Calculated properties

Compound, Functional, Remark, Result
MoOCl4(a) + Si(CH3)3(a) → MoOCl3(a) + SiCl(CH3)3(a) on a Mo(110) surface, harmonic transition-state theory on RPBE//rev-vdW-DF2, "the barrier may be far too high, as the path may not begin at the reactant's lowest pose; only an estimate, as no saddle converged", "log10 of the forward rate coefficient in s⁻¹ per surface site at 200 °C, for unit coverages of the reactants -6.6; log10 of the forward rate coefficient in s⁻¹ per surface site at 300 °C, for unit coverages of the reactants -2.9; log10 of the forward rate coefficient in s⁻¹ per surface site at 400 °C, for unit coverages of the reactants -0.4; log10 of the reverse rate constant in s⁻¹ at 300 °C, per site at unit coverages -2.7"
SiH2I2_ads → SiHI2_ads + H_ads step on the Ru/Si-terminated surface of CsCl-type RuSi(110), harmonic transition-state theory on rev-vdW-DF2, "this method missed its lab check on barriers; the barrier may be too low, as DFT didn't follow the whole path; it probably has a faster way to split; the saddle is mainly another motion than the bond's breaking", "log10 of the forward rate coefficient in s⁻¹ at 200 °C 10.0; log10 of the forward rate coefficient in s⁻¹ at 300 °C 10.4; log10 of the forward rate coefficient in s⁻¹ at 400 °C 10.7; log10 of the reverse rate constant in s⁻¹ at 300 °C, per site at unit coverages 6.0; log10 of the probability of reaction per surface impingement from the gas at 300 °C 0.0"